First-principles data

At the r2SCAN level, a 2D slab of Ge4SSeTe2 (#6) (2 layers) (remark: doubtful) shows an ionization energy of 4.4 eV.
At the PBEsol level, the (010) face of Zn2SSe (#8) (3.9 Å film) shows an ionization energy of 6.1 eV.
According to optB86b-vdW, a (100) film of Cu3In2AlO6 (about 14 Å thick (on the ordered crystal's own axes)) has an ionization energy of 5.9 eV.
According to PBE+D3(BJ), the (11-20) face of Al4P3As (#160) (3.9 Å film) has an ionization energy of 5.9 eV.
At the PBEsol level, the (100) face of ZnNaP (#129) (10.0 Å film) shows an ionization energy of 3.8 eV.
At the PBEsol+D3(BJ) level, a 2D slab of ZnPS3 (#12) (2 layers) shows an ionization energy of 6.0 eV.
At the PBE+D3(BJ) level, a sheet of Ga2TeSe (P63mc) (3 layers) (remark: doubtful) shows an ionization energy of 4.5 eV.
According to r2SCAN, the (11-20) face of SnGeSSe (#160) (8.0 Å film) has an ionization energy of 4.9 eV.